We ran HSE06 hybrid DFT on Ca₄F₁₀Mn (R3̄m, rhombohedral) and found that its magnitude of the largest Mn magnetic moment within atomic spheres is 4.37 Bohr magnetons.

We ran r2SCAN meta-GGA on Y2AuGa (P4/mmm) and found that its zz component of the Y electric-field-gradient tensor in its principal axis system is -0.43 ×10²¹ V/m², its quadrupole asymmetry parameter for yttrium is 0.00, its zz component of the Ga electric-field-gradient tensor in its principal axis system is -4.07 ×10²¹ V/m², its quadrupole asymmetry parameter for gallium is 0.00, its magnitude of e²qQ/h at the Ga site is 16.8 MHz and its highest zero-field quadrupole resonance frequency of the Ga nuclei is 8.41 MHz.

When Ge₆Nd₂Zn₃ (Cmcm, orthorhombic) is calculated with r2SCAN meta-GGA, the bare intraband plasma frequency ħω_p is 2.93 eV, the lowest unscreened intraband plasma energy over electric-field directions is 1.68 eV, the lowest plasmon energy is 15.15 eV, the solar absorptance αs (opaque) is 44 %, the T_lum (film thickness 10 nm) is 16 % and the energy width ΔE of the hyperbolic window is 0.00 eV.

When In₁₀La₂Ni (I4/mmm, tetragonal) is calculated with r2SCAN meta-GGA, the La 5d orbital occupancy per atom is 2.0, the barycentre of the filled part of the La 5d band referenced to the Fermi energy is -2.35 eV, the La 4f orbital occupancy per atom is 0.2, the barycentre of the filled part of the La 4f band referenced to the Fermi energy is -1.13 eV, the Ni 3d orbital occupancy per atom is 8.9 and the barycentre of the filled part of the Ni 3d band referenced to the Fermi energy is -1.83 eV.

We ran r2SCAN+U on TlNiCl3 (P63/mmc) and found that its energy separation to the next valence band of the same spin is 0.00 eV.

We ran r2SCAN meta-GGA on Sc3NSe (Cmcm) and found that its energy width ΔE of the hyperbolic window is 0.00 eV and its average imaginary part of the interband relative permittivity (800–2500 nm) is 17.

When Rb2KTlI4 (P2/m) is calculated with r2SCAN shifted to the HSE06 gap+SOC, the long-wavelength limit of the optical refractive index n∞ is 1.87, the optical dielectric constant is 3.49, the index of refraction at 589 nm is 1.94, the long-wavelength birefringence is 0.011, the double refraction for 589 nm light is 0.015 and the Vd is 16.

When CCo₂PSc (Cmcm, orthorhombic) is calculated with r2SCAN meta-GGA, the calculated electronic band gap is 0.00 eV.

We ran r2SCAN shifted to the HSE06 gap on Cd2SnSiP4 (I-4) and found that its calculated energy difference ΔE (absorption onset minus band gap) is 0.10 eV, its photon energy hν at the 10 per micron onset of direct absorption is 2.68 eV, its α_dir(589 nm) is 1.6 per μm and its ideal PCE at 0.5 μm absorber thickness (direct transitions only) is 20.5 %.

We ran r2SCAN meta-GGA on SrMg2ZnSi (I4mm) and found that its bare intraband plasma frequency ħω_p is 4.13 eV, its lowest unscreened intraband plasma energy over electric-field directions is 3.65 eV, its lowest plasmon energy is 12.08 eV, its localized surface plasmon resonance quality factor −ε1/ε2 at 633 nm is 0.06, its solar absorptance αs (opaque) is 47 % and its T_lum (film thickness 10 nm) is 23 %.

We ran r2SCAN meta-GGA on Cu2CoGa (F-43m) and found that its magnetic moment per atom is 0.00 Bohr magnetons per atom.

We ran r2SCAN meta-GGA on InGa2Sn4 (Cmmm) and found that its electronic DOS at the Fermi energy is 0.48 per eV per atom.

When AgCrSe2 (R-3m) is calculated with r2SCAN shifted to the HSE06 gap, the calculated energy difference ΔE (absorption onset minus band gap) is 0.77 eV, the photon energy hν at the 10 per micron onset of direct absorption is 1.66 eV, the α_dir(589 nm) is 39 per μm and the ideal PCE at 0.5 μm absorber thickness (direct transitions only) is 11.9 %.

When Co2PdGa3 (P4/mmm) is calculated with r2SCAN meta-GGA, the bare intraband plasma frequency ħω_p is 5.90 eV, the lowest unscreened intraband plasma energy over electric-field directions is 4.91 eV, the lowest plasmon energy is 18.38 eV, the solar absorptance αs (opaque) is 44 %, the T_lum (film thickness 10 nm) is 37 % and the energy width ΔE of the hyperbolic window is 0.00 eV.

When NaCuZrSe2S (Cmcm) is calculated with r2SCAN meta-GGA, the closest Cu–S contact distance is 2.32 Å, the closest Cu–Se contact distance is 2.40 Å, the closest Zr–S contact distance is 2.65 Å and the closest Na–S contact distance is 2.96 Å.

When YSc2Ru (Cmcm) is calculated with r2SCAN meta-GGA, the calculated electronic band gap is 0.00 eV.

When manganese metavanadate (MnV₂O₆) (C2/m, monoclinic) is calculated with r2SCAN+U, the B/G is 1.44, the vl is 4.58 km/s, the transverse elastic wave velocity vt is 2.75 km/s, the vm is 3.04 km/s, the Debye temperature is 385 K and the minimum lattice thermal conductivity is 1.0 W/(m·K).

When CuNb₁₂Sn₃ (Pmmm, orthorhombic) is calculated with r2SCAN meta-GGA, the NN Nb–Nb separation is 2.47 Å, the closest Nb–Cu contact distance is 2.86 Å and the closest Nb–Sn contact distance is 2.91 Å.

When Bi₂F₈KLi (P1̄, triclinic) is calculated with HSE06 hybrid DFT, the calculated electronic band gap is 5.43 eV.

We ran r2SCAN meta-GGA on BaGeIrO₆ (P312, trigonal) and found that its closest Ge–O contact distance is 1.90 Å, its closest Ir–O contact distance is 1.93 Å and its closest Ba–O contact distance is 2.68 Å.

We ran r2SCAN+rVV10 on S₃SeSn₃ (Cmcm, orthorhombic) and found that its electronic DOS at the Fermi energy is 0.38 per eV per atom.

When CeRh2As2 (P4/nmm) is calculated with r2SCAN meta-GGA, the average net Bader charge per Ce atom is 1.59 e, the average net Bader charge per Rh atom is -0.50 e and the average net Bader charge per As atom is -0.30 e.

We ran r2SCAN meta-GGA on SrMgIn11 (C2/m) and found that its formation enthalpy is -0.13 eV atom⁻¹.

When RhTaTi₂ (P4/mmm, tetragonal) is calculated with r2SCAN meta-GGA, the volume-specific absorption cross-section σ_abs/V of a small sphere in H₂O (400–700 nm) is 13 μm²/μm³ and the volume-specific absorption cross-section σ_abs/V of a small sphere in H₂O (700–1350 nm) is 3.9 μm²/μm³.